Computed values

formula; space group; system; theory; remark; result
cubic yttrium oxide; -; calcium substitutional on yttrium paired with a zirconium substitutional on yttrium, lowest formation energy configuration for each q; HSE; not checked against measurements; "Ω_rel for q = -1 with EF at the valence-band maximum -2.4 Å3; relaxation volume for q = -1, EF at the CBM -7.1 Å3"
reaction Ni(CH2CHCH2)(Cp)* → Ni(CH2CHCH2)* + (Cp)* on Al/Ni-terminated NiAl(110) precovered with 2.1 CH3CH(CH2)CH3 per nm²; -; surface cell area 0.94 nm²; optB88-vdW//rev-vdW-DF2; "the same calculation in rev-vdW-DF2 missed its lab check on clean surfaces' barriers; DFT didn't follow the whole path"; "forward barrier Ea,fwd, referenced to the adsorbed reactant 0.82 eV; Ea,app (from the gas-phase reactant) -0.06 eV"
amorphous indium gallium oxide with an atomic In:Ga ratio of 1:1; -; "In atom (with a share of the trapped electrons; neighbours O at 2.09, 2.22, 2.30 and 2.34 Å; nearest metal In at 2.80 Å; 4.23 Å from the defect) at interstitial H (charge -1; as a hydroxyl; nearest metals In at 2.5 Å, In at 2.5 Å, In at 2.6 Å, In at 2.8 Å and Ga at 3.0 Å)"; LAK ΔSCF on r2SCAN geometries; "not checked against measurements; a learned potential made the glass; metals trap two of the electrons, and in HSE06 such forms are almost never as stable as charge +1; includes a lasting rearrangement of the glass; without the cell's charged background, about 0.2 eV higher per unit of positive charge"; In 3d core-level shift (CLS) from the mean In binding energy in the pristine film 0.01 eV
PtAl2; Fm-3m; O at a vacancy of Pt near Pt on Al's site; PBEsol + defect scattering theory; not checked against measurements; specific residual resistivity (dilute limit) 17.0 μΩ cm per at.%
ScAl; Pm-3m; free-standing 3.1 nm thick (110) film, 13 atomic layers, 300 K, current along [1-10]; RPBE on rescaled r2SCAN geometries; not checked against measurements; "ballistic conductance per unit width 15.1 G₀/nm; Sharvin conductance per unit area 0.373 ×10¹⁵ S/m²; conductance per unit cross section relative to bulk in the ballistic limit 0.961; conductivity ratio σ/σ_bulk assuming equal, constant relaxation times 0.792"
amorphous Al2O3 on (-201) β-Ga2O3; -; "Ga atom (bonded to 5 O at 1.86 to 2.02 Å; 2.4 Å from the defect's centre; at the interface) at an O vacancy (charge +2; 0.8 Å into the β-Ga2O3 from the interface) in a stack"; HSE; "one small model of the interface; the glass has partly ordered; includes a wider rearrangement of the stack"; ground-state intrinsic atomic orbital charge q_IAO of Ga 1.16 e
fluorine transfer to the surface (SiF4* → SiF3* + F*) on tetragonal WSi2(112) with Si termination and an initial Si adatom density of 14.5 nm⁻²; -; surface cell area 1.24 nm²; harmonic transition-state theory on RPBE//rev-vdW-DF2; "an adsorbed state may be short-lived; the barrier may be far too high, as the path may not begin at the reactant's lowest pose; the search may have missed a lower arrangement of the layer; DFT didn't follow the whole path"; "log10 of the forward rate constant in s⁻¹ at 200 °C 0.9; log10 of the forward rate constant in s⁻¹ at 300 °C 2.8; log10 of the forward rate constant in s⁻¹ at 400 °C 4.1"
bare NiSi(010), in the setting Pnma, whose b is the shortest axis; -; O atom (bonded to C, and to Si of the surface) of intact adsorbed dicobalt hexacarbonyl tert-butylacetylene, coverage 0.44 per nm²; RPBE ΔSCF on r2SCAN+rVV10 geometries; "its lab check passed, but had no case like this; the thin slab distorts; the surface is metastable, as it has a lower form; partly dissociated, with a bond stretched by over 18%; a bond of the surface opens"; O 1s binding energy (referenced to the Fermi level, calibrated to one measured line) 532.31 eV
zinc blende GaN with Ca on 4.17% of the cation sites and Ge on 4.17% of the cation sites; -; stress-free, one quasi-random Ga44Ca2Ge2N48 cell; DFT-LDA; not checked against measurements; lattice parameter a 4.483 Å
θ-Al2O3; C2/m; Mg on Al's site next to Si on Al's site, in its lowest form at each charge; DD-r2SCAN; not checked against measurements; "relaxation volume in charge state 0 2.8 Å3; dE_f/dε for biaxial strain in the (001) plane, tension positive, q = 0 -91 meV/%; strain derivative of the defect formation energy under uniaxial tension along [100], charge state 0 -30 meV/%"
HfO2:(La,V) in the polar Pca2₁ phase, on 3.12% and 3.12% of cation sites respectively; -; zero stress, single Hf30LaVO64 SQS, homogeneous polarization switching via Pbcm, O ions crossing the cation planes; GGA-PBEsol; not checked against measurements; "ferroelectric switching barrier 149.5 meV per formula unit; energy of the switched state relative to the initial state, with the dopant sites unchanged -1.4 meV per formula unit; Ps = ΔP/2 along the c axis 71.5 μC/cm²"
GaN (gallium nitride); -; ruthenium substitutional on gallium, charge +2, spin 1/2, about Cs symmetry, nucleus: N with 1 Ru at 1.88 Å and 3 Ga at 2.02 to 2.07 Å, 1.88 Å from the atom with the most spin; r2SCAN on HSE06 geometries; -; "¹⁴N nuclear quadrupole coupling constant 1.22 MHz; Voronoi spin population of the atom 0.064 electrons"
α-cristobalite SiO2(101) with 4.9 single silanols per nm²; -; "Ge atom (in GeH3O3; bonded to 2 H and O, and to O of the surface) of the adsorbed product of the step O-GeH3* + O3 → O-GeH2(OOOH)* (earlier: Ge2H6 binds at O-H and loses GeH3 as GeH4; GeH3 = germyl), coverage 0.61 per nm²"; r2SCAN ΔSCF on r2SCAN+rVV10 geometries; "not checked against measurements; a 3p hole stands in for the 3d one; the product may have lower forms"; "BE(Ge 3d5/2) − BE(Ge 3d5/2, Ge bonded to 3 H and Ge in Ge2H6 gas) 1.28 eV; initial-state contribution to the Ge 3d5/2 core-level shift relative to Ge bonded to 3 H and Ge in gas-phase Ge2H6 1.63 eV; final-state contribution to the Ge 3d5/2 core-level shift relative to Ge bonded to 3 H and Ge in gas-phase Ge2H6 -0.35 eV"
Al3GaP4; P-43m, cubic; interstitial platinum atom, ordered phase of the alloy; r2SCAN with HSE06 band edges; a lower state may be missing; "zero-phonon line energy E_ZPL for capture of an electron by the defect with charge +1 1.73 eV; Franck-Condon shift dFC for capture of an electron by a center of charge +1 0.37 eV; PL FWHM (300 K, electron capture, initial charge +1) 0.34 eV"
amorphous indium zinc oxide with an atomic In:Zn ratio of 2:1; -; Zn atom (bonded to 4 O at 2.00 to 2.02 Å), no defects, quench #8; r²SCAN; "such values missed their lab check; a learned potential made the glass"; "⁶⁷Zn quadrupolar coupling constant C_Q 11.0 MHz; electric-field-gradient (EFG) asymmetry η 0.63"
amorphous In-Ga-Zn-O (In:Ga:Zn = 2:1:2); -; "Ga atom (bonded to 4 O; 2.98 Å from the defect) at interstitial H (charge -1; as H on metal; nearest metals Zn at 1.7 Å, Zn at 1.8 Å, In at 3.0 Å, Ga at 3.0 Å and In at 3.2 Å)"; LAK on r2SCAN geometries; "such values missed their lab check; a learned potential made the glass; usually not the lowest form at this charge"; C_Q (e²qQ/h) of ⁷¹Ga 14.6 MHz